A Ge_{Ga} center (site 2 of 2) in Al3Ga2InSb6 in Cm, #8 (1 in 6) was studied in PET-MAD-S 1.6+D3(BJ) (machine-learned potential), where its ΔE_sub equals 0.76 eV.
A neutral Vac_{Ba} center (9-fold site) in Ba8Bi5Se in I-4, #82 (28-atom cell, from the pure elements) was studied in DFT (PBEsol), where its energy of formation equals 3.18 eV.
Within r2SCAN meta-GGA, a BiGaPt2Zr2(110) slab in I-42d, #122 (6.7 Å film) is found to have a surface energy γ of 1.68 J m⁻².
a Pt2Rh(001) slab in I4_1/amd, #141 (17.4 Å film) was studied in r2SCAN meta-GGA, where its density of states within about 0.2 eV of the Fermi energy equals 1.729 states/eV per atom.
The (100) surface of NaNiO2 (sodium nickel oxide) in Pmmn, #59 (11.2 Å film) was studied in HSE06 hybrid DFT, where its maximum spin magnetic moment on a single atom equals 1.592 Bohr magnetons.
Cl3Li6N in P-3m1, #164 was studied in HSE06 hybrid DFT, where its V/N equals 14.1 Å3/atom.
Within MACE-MPA-0 (machine-learned potential), a Zn_{In} center in B2CaInO6 in R-3, #148 (1 in 4) is found to have a ΔE_sub of 2.46 eV.
GeIrLa in P6_3/mmc, #194 was studied in HSE06 hybrid DFT, where its density of states within about 0.4 eV of the Fermi energy equals 0.647 states/eV per atom.
Ti substituting for Sc (10-fold site) in Sc3FeSi3 in C2/m (1 in 18) was studied in r2SCAN meta-GGA, where its cell parameter a equals 9.829 angstrom, its unit-cell edge length b equals 3.950 angstrom, its c lattice constant equals 12.73 angstrom, its doped-site bond distance d_avg, averaged over the 10 nearest neighbours equals 2.787 angstrom and its change in cell volume per atom equals -0.854 %.
A neutral At_{Cl} center in At2Cl2Cs2Pb in I4/mmm, #139 (35-atom cell, from the pure elements) was studied in r2SCAN+rVV10 (remark: doubtful: it includes the strain energy of another functional's geometry), where its energy of formation equals 1.39 eV.
A W_{Nb} center in Mo5Nb in C2/m, #12 (1 in 6) was studied in r2SCAN meta-GGA, where its density of states within about 0.4 eV of the Fermi energy equals 0.531 states/eV per atom.
Within DFT (PBEsol), a P_{Se} center in MgSe (magnesium selenide) in P4_2/mnm, #136 (1 in 16) is found to have a net spin magnetization integrated over the cell of 1 Bohr magnetons and a maximum spin magnetic moment on a single atom of 0.437 Bohr magnetons.
an alpha-silver metavanadate(001) slab (10.6 Å film) was studied in HISS, where its calculated Eg (direct) equals 3.936 eV.
A sheet of HfTiS2Se2 in C2/m (1 layer) was studied in HSE06+D3, where its cleavage energy Ecl equals 0.26 J m⁻².
Within RS-DDH, an Au_{Ta} center in trirutile magnesium tantalate (1 in 8) is found to have a calculated gap between the highest occupied and lowest unoccupied levels of 2.651 eV.
Within DFT (PBEsol), an Au_{Pd} center in Ni7Pd in P4/mmm, #123 (25% Au) is found to have a cell parameter a of 2.528 angstrom, a c lattice constant of 13.85 angstrom, a doped-site bond distance d_avg, averaged over the 12 nearest neighbours of 2.609 angstrom and a change in cell volume per atom of 0.769 %.